Computed values

Formula & Space group & Case & Functional & Remark & Result \\
\hline
PbSb2O6-type CaSb$_2$O$_6$ & P$\bar{3}$1m & (11$\bar{2}$0) surface, t$_{film}$ = 10.6 Å & PBEsol+D3(BJ) & doubtful: it includes the strain energy of another functional's geometry & E$_{surf}$ 1.70 J m⁻² \\
scheelite-type CaSeO$_4$ & - & H$_\text{O}$ defect, sublattice concentration 1/16 & r2SCAN+D3(BJ) & - & total magnetization of the cell 1 μ_B; largest local magnetic moment (spin contribution) 0.428 μ_B \\